1. europium scandium tin oxide Eu<sub>2</sub>Sc<sub>2</sub>Sn<sub>2</sub>O in I4/mmm, No. 139: r²SCAN Fermi-level density of states 0.16 per eV per atom